Calculated properties

## černýite (SnCdCu₂S₄)
hybrid DFT (HSE06) results
lattice constant a: 5.618 Å
lattice constant c: 10.91 Å
density: 4.691 g/cm³
mean distance to the nearest neighbour: 2.378 Å
shortest distance from Sn to its first shell of neighbours: 2.416 Å
longest distance from Sn to its first shell of neighbours: 2.416 Å
experiment: a = 5.586 Å (298 K), density = 4.766 g/cm³ (tetragonal, X-ray density)

## ZnCdMg₂Te₄ (Pmm2)
PBEsol+D3 results
energy relative to the P-4m2 order: -2.719 meV/atom

## SnCoMg₂ (P6₃/mmc), (0001) plane strained biaxially by +0.5%
DFT (r2SCAN) results
strain normal to the (0001) plane: -0.325 %

## Al₄Ni (I4/m), (001) plane strained biaxially by -1.2%
DFT (PBEsol) results
volume: 14.1 Å³/atom

## Sc4CuSeS2 (P2/m)
DFT (PBEsol) results
volume: 18.0 Å³/atom

## Na2SeCl2Br4 (I4/m)
hybrid DFT (HSE06) results
calculated band gap: 3.00 eV

## Cr₃Cu₂SbSe₈ (R3̄m), up-up-down spin configuration
AM05 results
largest spin moment on one atom: 2.935 μB
energy relative to the parallel start: 60.09 meV per Cr atom

## NbB₂ (P6/mmm), cell parameters taken from CrB₂
DFT (PBEsol) results
mean distance to the nearest neighbour: 1.888 Å
mean distance from the Nb site to its 12 nearest neighbours: 2.250 Å